Within DFT-PBEsol, the Ba-Ca-Sn-Bi compound BaCaSnBi [Pmmm] is found to have a computed E_g of 0.00 eV.
Within HISS, K4SiGeP4 [I222] (+1% uniaxial strain along [001]) is found to have a computed E_g of 2.13 eV.
half-Heusler ZrCoBi was studied in DSH+SOC, where its computed E_g equals 0.83 eV.
Within DFT (LDA), magnesium lead tin sulfide (MgPb3SnS5) [R3m] (-2.4% uniaxial strain along [0001]) is found to have a computed E_g of 0.00 eV.
Within DFT (LDA), Hg2SeTe [Pmc21] (on the lattice of Cd2SeTe) is found to have a computed E_g of 0.00 eV.
Mg2SiO4 [P-3m1] (+1.5% biaxial strain in the (0001) plane, other dimensions held) was studied in GW (G₀W₀@r2SCAN), where its computed E_g equals 7.64 eV. When unstrained Mg2SiO4 (forsterite, Pnma) is measured, the band gap is 8.8 eV (298 K, approximate value).
the Zr-Ti-Nb-Ga compound ZrTiNbGa [Cmm2] was studied in DFT-HSE06, where its computed E_g equals 0.00 eV.
Within HSE06+D3(BJ), SiSe2F5 [C2/m] (+2.25% shear strain between [100] and [010]) is found to have a computed E_g of 0.00 eV.
Within M11, gallium aluminum antimonide (GaAl2Sb3) [Imm2] is found to have a computed E_g of 5.03 eV.
sodium copper gallium fluoride (Na2CuGaF6) [C2/m] was studied in r2SCAN+D4, where its computed E_g equals 2.78 eV.
barium calcium fluoride (BaCaF2) [R-3m] (+1.6% uniaxial strain along [11-20]) was studied in DFT (LDA), where its computed E_g equals 0.00 eV.
cesium gold selenide (CsAuSe3) [C2/c] was studied in DFT-HSE06, where its computed E_g equals 1.93 eV.